compound  system  method  remark  in-plane stress along the 4.96 Å cell edge in the bulk crystal at the same strain (tensile positive) [GPa]  in-plane normal stress of the equally strained bulk transverse to the 4.96 Å lattice vector (positive in tension) [GPa]  magnitude of the in-plane shearing stress parallel to the cell's 4.96 Å side in a bulk crystal under identical strain [GPa]
a free-standing (001) film of 6 cation layers cut from polar orthorhombic (Pca21) Hf0.5Zr0.5O2  polar axis c, Hf and Zr in alternate planes, at -1.5% biaxial strain, bare, faces named by its polarization as cut  r2SCAN+rVV10  not checked against measurements  -7.48  -7.88  0.11